Computed values

crystal, symmetry, case, functional, ionization energy [eV]
ordered Sn0.5Si0.5 (100) surface, No. 51, 4.2 Å thick hydrogen-passivated film, PBEsol, 4.1